{"compound": "ordered W0.5Mo0.5Se0.25Te1.75", "space_group": "P3m1", "method": "rev-vdW-DF2", "calculated band gap [eV]": 0.5}